Simulation summary

formula; system; method; remark; net number of Ir atoms deposited per unit area per cycle at 400 °C [atoms/nm²]
thermal ALD of Ir on Ir(111) from Ir(acac)(CO)2, then N2O; doses: 10 Pa for 2 s then 100 Pa for 10 s, with 5 s purges, acac: acetylacetonate; a mean-field microkinetic model on RPBE//rev-vdW-DF2 (worse than guessing on published processes); "this model missed its lab check; the model has no sink for the precursor's carbon, so any that stays limits growth; etching; that may be false, as this functional puts deposition too far uphill; etching may be this functional's error"; -0.23